compound; symmetry; system; functional; result
2H-BaNiO3; -; uniaxial [0001] strain of -3%, laterally clamped; GGA-PBEsol; softest optical mode frequency at q = 0 (negative if unstable) 49.57 cm⁻¹
WMnFeAl; F-43m, #216; under biaxial strain of +2% in the (001) plane, other dimensions fixed; GGA-PBEsol; softest optical mode frequency at q = 0 (negative if unstable) 164.4 cm⁻¹
InGa2Al2N5; R3m; -; GGA-PBEsol; softest optical mode frequency at q = 0 (negative if unstable) 68.32 cm⁻¹
LiRh2Sn; Fm-3m; -; r²SCAN; softest optical mode frequency at q = 0 (negative if unstable) 182.3 cm⁻¹
antiperovskite Ba3SnO; Pm-3m, #221; -; r²SCAN; softest optical mode frequency at q = 0 (negative if unstable) 44.60 cm⁻¹
CdHgS2; C2, #5; under biaxial strain of +1.2% in the (010) plane; GGA-PBEsol; softest optical mode frequency at q = 0 (negative if unstable) 30.81 cm⁻¹
Ir2RhAl3; Cmmm, #65; under biaxial strain of +2% in the (001) plane, other dimensions fixed; r²SCAN; softest optical mode frequency at q = 0 (negative if unstable) 103.6 cm⁻¹
KGa2F7; Cmmm, #65; -; r²SCAN; "softest optical mode frequency at q = 0 (negative if unstable) 70.71 cm⁻¹; relative permittivity εr (electronic contribution, averaged over directions) 2.260; static refractive index n(0) averaged over directions 1.504"
Ti5Co; P4/mmm; -; r²SCAN; softest optical mode frequency at q = 0 (negative if unstable) 109.3 cm⁻¹
CrMn2Ni; Fm-3m; +2.4% biaxial strain in the (001) plane; PET-OMat-S (machine-learned potential); softest optical mode frequency at q = 0 (negative if unstable) 182.4 cm⁻¹
C2Cl4S2; P21/c, #14; under 1.5 GPa pressure; r2SCAN+D3(BJ); softest optical mode frequency at q = 0 (negative if unstable) 33.85 cm⁻¹
CaSiTeO6; P-6c2; +3% uniaxial strain along [0001]; GGA-PBEsol; "softest optical mode frequency at q = 0 (negative if unstable) 56.34 cm⁻¹; relative permittivity εr (electronic contribution, averaged over directions) 3.449; static refractive index n(0) averaged over directions 1.857; optical anisotropy Δn (ne − no) -0.171"
CaSiAs2; I-42d, #122; -; PET-MAD-S 1.6+D3(BJ) (machine-learned potential); softest optical mode frequency at q = 0 (negative if unstable) 54.67 cm⁻¹
CaTiNi2; P4/mmm, #123; -; MACE-MPA-0 (machine-learned potential); softest optical mode frequency at q = 0 (negative if unstable) 99.27 cm⁻¹
alpha-PbO2; Pbcn; +3.6% shear strain between [001] and [100]; GGA-PBEsol; softest optical mode frequency at q = 0 (negative if unstable) 77.17 cm⁻¹
Al4N3P; P3m1; at 12 GPa; GGA-PBEsol; softest optical mode frequency at q = 0 (negative if unstable) 77.09 cm⁻¹
delafossite AgInO2; R-3m, #166; uniaxial strain ∥ [11-20]: -1%; r²SCAN; softest optical mode frequency at q = 0 (negative if unstable) 80.22 cm⁻¹
Rb2AuH5; I4mm; +3.6% biaxial strain in the (001) plane; HSE06; softest optical mode frequency at q = 0 (negative if unstable) 56.56 cm⁻¹
MgZn2Se3; Cmc21, #36; -; SevenNet-l3i5 (machine-learned potential); softest optical mode frequency at q = 0 (negative if unstable) 48.74 cm⁻¹
In3AlPAs3; R3m; +3% uniaxial strain along [1-100], other dimensions held; HSE06; softest optical mode frequency at q = 0 (negative if unstable) 40.56 cm⁻¹
Mo2PtAg; Pmm2; -; GGA-PBEsol; "softest optical mode frequency at q = 0 (negative if unstable) 89.25 cm⁻¹; λe-ph 0.355; 300 K electron mean free path 6.653 nm"
Ge4Si3C; Pm, #6; under biaxial strain of -3.6% in the (100) plane, other dimensions fixed; r²SCAN; softest optical mode frequency at q = 0 (negative if unstable) 51.62 cm⁻¹
Si3GeTe4I4; P1; -; r2SCAN+D3(BJ); softest optical mode frequency at q = 0 (negative if unstable) 27.71 cm⁻¹
Ba2ScBiO6; R-3, #148; under biaxial strain of +2% in the (0001) plane, other dimensions fixed; GGA-PBEsol; softest optical mode frequency at q = 0 (negative if unstable) 44.35 cm⁻¹